Calculated properties

When Ni(O2)F (C2221) is calculated with r²SCAN+U, the shortest O–O distance is 1.32 Å and the distance between the nearest nickel and fluorine atoms is 1.91 Å. We ran r²SCAN+rVV10 on Cs2KIrI6 (Fm-3m) and found that its distance between the nearest iridium and iodine atoms is 2.68 Å, its distance between the nearest potassium and iodine atoms is 3.26 Å and its distance between the nearest cesium and iodine atoms is 4.21 Å. When KAgSn2Cl6 (P1) is calculated with r²SCAN+rVV10, the distance between the nearest tin and chlorine atoms is 2.54 Å, the distance between the nearest silver and chlorine atoms is 2.66 Å and the distance between the nearest potassium and chlorine atoms is 3.14 Å. We ran r²SCAN+U on RbMgCrF6 (Imma) and found that its distance between the nearest chromium and fluorine atoms is 1.89 Å, its distance between the nearest magnesium and fluorine atoms is 1.94 Å and its distance between the nearest rubidium and fluorine atoms is 2.91 Å. We ran r2SCAN meta-GGA on Hf2Zr3Rh3 (Immm) and found that its distance between the nearest hafnium and rhodium atoms is 2.78 Å and its distance between the nearest zirconium and rhodium atoms is 2.79 Å. We ran r2SCAN meta-GGA on Y2Sc2C2N (C2/m) and found that its distance between the nearest scandium and nitrogen atoms is 2.21 Å, its distance between the nearest scandium and carbon atoms is 2.22 Å and its distance between the nearest yttrium and carbon atoms is 2.44 Å. We ran r2SCAN meta-GGA on Zr5Rh2In4 (Pbam) and found that its distance between the nearest zirconium and rhodium atoms is 2.68 Å, its distance between the nearest rhodium and indium atoms is 2.87 Å and its shortest Zr–Zr distance is 3.09 Å. We ran r2SCAN meta-GGA on TbRh2Si2 (I4/mmm) and found that its distance between the nearest rhodium and silicon atoms is 2.39 Å and its distance between the nearest terbium and silicon atoms is 3.11 Å. When Zn3PBr2F (Pm) is calculated with r²SCAN+rVV10, the distance between the nearest zinc and fluorine atoms is 1.90 Å, the distance between the nearest zinc and phosphorus atoms is 2.25 Å and the distance between the nearest zinc and bromine atoms is 2.51 Å. We ran r2SCAN meta-GGA on SrRh2Ga2 (Fddd) and found that its distance between the nearest rhodium and gallium atoms is 2.41 Å and its distance between the nearest strontium and rhodium atoms is 3.29 Å. When MnFeAl2 (Pmm2) is calculated with r2SCAN meta-GGA, the distance between the nearest iron and aluminum atoms is 2.60 Å and the distance between the nearest manganese and aluminum atoms is 2.61 Å. We ran r²SCAN+rVV10 on LaVSe4 (P-1) and found that its distance between the nearest vanadium and selenium atoms is 2.22 Å and its distance between the nearest lanthanum and selenium atoms is 3.00 Å. When TlInCl2 (P4mm) is calculated with r²SCAN+rVV10, the distance between the nearest indium and chlorine atoms is 2.73 Å and the distance between the nearest thallium and chlorine atoms is 3.04 Å. When Na3Ag3CuCl8 (C2/m) is calculated with r2SCAN meta-GGA, the distance between the nearest copper and chlorine atoms is 2.33 Å, the distance between the nearest silver and chlorine atoms is 2.70 Å and the distance between the nearest sodium and chlorine atoms is 2.74 Å. We ran r²SCAN+rVV10 on C9H14AgN3O5 (P-1) and found that its distance between the nearest silver and nitrogen atoms is 2.14 Å. We ran r²SCAN+rVV10 on C22H24CuN4O4 (P-1) and found that its distance between the nearest nitrogen and hydrogen atoms is 1.03 Å, its distance between the nearest hydrogen and carbon atoms is 1.08 Å, its distance between the nearest carbon and oxygen atoms is 1.25 Å, its distance between the nearest nitrogen and carbon atoms is 1.32 Å and its distance between the nearest nitrogen and copper atoms is 1.95 Å.